{"formula": "monoclinic Fe3 Na1 O12 P3", "sg": "C2/c, No. 15", "xc": "HSE06", "theoretical E_g [eV]": 1.23}
{"formula": "orthorhombic Al1 Gd2 Ni2", "sg": "Immm, No. 71", "xc": "r²SCAN", "K_0 [GPa]": 91}
{"formula": "triclinic Ba1 C2 O4", "sg": "P1̄, No. 2", "xc": "r²SCAN", "electron effective mass m_n* (density of states) [m_0]": 5.6, "conduction-band effective DOS at 300 K [cm⁻³]": 3.3e+20, "energy difference between the first and second conduction bands [eV]": 0.22, "hole effective mass m_p* [m_0]": 2.6, "density of states effective mass of holes [m_0]": 4.4, "effective density of states in the valence band at 300 K [cm⁻³]": 2.3e+20}
{"formula": "monoclinic Na2 Np1 Se4 Y1", "sg": "P2/m, No. 10", "xc": "r²SCAN+rVV10", "formation enthalpy [eV per atom]": -1.86}